Simulation summary

* HfZrO (P3m1, trigonal), (11-20)-oriented surface, 8.1 Å thick layer: DFT-PBEsol specific surface energy 2.07 J/m²
* Ta4CrW3N4 (I4mm): MACE-MPA-0 (machine-learned potential) heat of formation -0.73 eV per atom
* TiP2S6 (R3), sheet, 2 layers: r²SCAN+D3(BJ) energy of cleavage 0.29 J/m²
* Pd9CuBi2 (P4/mmm, tetragonal), neutral Cu-on-Bi antisite defect, 24-site supercell, all Δμ = 0 relative to the elemental phases: DFT-PBEsol defect formation energy 1.39 eV
* CaAuInGa (C2/m, monoclinic), (110)-oriented surface, 8.2 Å thick layer: hybrid DFT (HSE06) (remark: doubtful) electronic density of states near the Fermi level (within about 0.2 eV) 0.359 states/eV per atom
* Y4Sb3 (I-43d), Si substituting for Sb, 1 in 12: DFT-PBEsol energy of substitution 0.75 eV
* TiTaAl4 (Cmcm, orthorhombic), Sc dopant on a Ti site, 1 in every 6 substituted: DFT (LDA) (remark: doubtful: it includes the strain energy of another functional's geometry) energy of substitution -0.14 eV
* SnSi6CGe6 (Cm, monoclinic), Bi dopant on a Ge site (site 6 of 6), 1 in every 18 substituted: PET-OMat-S (machine-learned potential) energy of substitution 1.21 eV
* Cd5ZnSe6 (P1, triclinic), In dopant on a Cd site (site 1 of 5), 1 in every 10 substituted: hybrid DFT (HSE06) computed largest gap near E_F 1.209 eV, computed energy separation between the highest filled and lowest empty states 0.000 eV
* Ru4Ni (Immm, orthorhombic), (001)-oriented surface, 13.1 Å thick layer: vdW-DF-cx (remark: doubtful: it includes the strain energy of another functional's geometry) specific surface energy 3.35 J/m²
* Ti2V3C4 (C2/m, monoclinic), (001)-oriented surface, 12.7 Å thick layer: DFT (r2SCAN) specific surface energy 2.38 J/m²
* ordered Ge2SbTe2.5Se0.5 (Pm, monoclinic): rVV10 electronic density of states near the Fermi level (within about 0.4 eV) 0.294 states/eV per atom, mixing enthalpy with respect to P21/m Ge2SbSe3 and P21/m Ge2SbTe3 -2.216 meV atom⁻¹
* L12 TiPd3, vanadium dopant on a Ti site, 1 in every 8 substituted: TM (remark: doubtful) electronic density of states near the Fermi level (within about 0.4 eV) 0.368 states/eV per atom, total spin moment m_s of the cell 1.964 μ_B
* Mg15Sb (P-6m2), neutral Mg vacancy (site 5 of 5), 48-atom cell: MN15-L electronic density of states near the Fermi level (within about 0.4 eV) 0.365 states/eV per atom
* Ca2PF (Pmmn), (100) surface, 9.6 Å film: DFT-PBEsol E_vac − E_F 3.24 eV
* Ba2Sr8Mg (C2/m, monoclinic), (110)-oriented surface, 6.1 Å thick layer: DFT (r2SCAN) E_vac − E_F 2.41 eV
* TiP2O6F2 (P-3m1), sheet, 2 layers: rVV10 energy of cleavage 0.30 J/m²
* Mg2YAs2 (P-3m1, trigonal), (0001)-oriented surface, 13.7 Å thick layer: DFT (r2SCAN) average nearest-neighbor distance 2.672 Å, slab thickness between the outermost nuclei 11.72 Å, separation of the closest pair of atoms 2.567 Å
* NbRhPt3 (Cmcm, orthorhombic), (001)-oriented surface, 7.7 Å thick layer: r²SCAN-L electronic density of states near the Fermi level (within about 0.2 eV) 0.828 states/eV per atom
* KCdN3O6 (R3, rhombohedral), neutral O self-interstitial, 33-site supercell, all Δμ = 0 relative to the elemental phases: hybrid DFT (HSE06) defect formation energy -0.32 eV
* Ag2SiAs2 (I-42d, tetragonal), (110)-oriented surface, 7.2 Å thick layer: hybrid DFT (HSE06) specific surface energy 0.48 J/m²
* VW3Se8 (Pmm2, orthorhombic), neutral W vacancy (site 3 of 3), 24-atom simulation cell: rSCAN (remark: doubtful: the cells may be in different spin or electronic states, so their differences needn't come from the stated change) electronic density of states near the Fermi level (within about 0.4 eV) 0.469 states/eV per atom
* ScPt3Al2 (P6_3/mmc, hexagonal), (10-10)-oriented surface, 11.1 Å thick layer: DFT (LDA) E_vac − E_F 4.40 eV
* B2 SmTl, (110)-oriented surface, 5.5 Å thick layer: DFT-PBEsol electronic density of states near the Fermi level (within about 0.2 eV) 5.660 states/eV per atom, spin polarization near the Fermi level 89.26 %, maximum local spin moment 5.828 μ_B
* Rb2AgCoCl6 (Fm-3m), S substituting for Cl, 1 in 24: hybrid DFT (HSE06) computed energy separation between the highest filled and lowest empty states 0.000 eV, total spin moment m_s of the cell 13 μ_B, maximum local spin moment 2.965 μ_B
* LaCu3Ga4 (P4/mmm, tetragonal), neutral Cu-on-Ga antisite defect, 32-site supercell, all Δμ = 0 relative to the elemental phases: r²SCAN+rVV10+SOC (remark: doubtful: it includes the strain energy of another functional's geometry) defect formation energy 0.83 eV
* AgCu (R-3m, rhombohedral), (11-20)-oriented surface, 6.9 Å thick layer: vdW-DF-cx specific surface energy 1.58 J/m²
* Ba2AgSbO6 (I4/m), neutral Sb vacancy, 50-atom cell: DFT-PBEsol total spin moment m_s of the cell 3 μ_B, maximum local spin moment 0.375 μ_B
* ordered Ba0.5Ca0.5 (P4/nmm, tetragonal), (100)-oriented surface, 9.3 Å thick layer: r²SCAN+SOC E_vac − E_F 2.49 eV
* Pt2Ag3 (P4_2/m, tetragonal), (110)-oriented surface, 8.9 Å thick layer: SevenNet-0 (machine-learned potential) specific surface energy 1.40 J/m²
* KNaMg2P2 (P4mm), neutral P vacancy (site 1 of 2), 24-atom cell: HISS (remark: doubtful: the k-mesh, or the interpolation on it, may be too coarse) computed largest gap near E_F 0.914 eV, total spin moment m_s of the cell 0.500 μ_B, maximum local spin moment 0.025 μ_B
* Mg2SiO4 (P-3m1), Hf substituting for Mg (site 2 of 2), 1 in 12: hybrid DFT (HSE06) unit-cell edge length a 6.013 Å, c lattice constant 4.814 Å, doped-site bond distance d_avg, averaged over the 6 nearest neighbours 2.200 Å, ΔV_atom/V_atom 3.921 %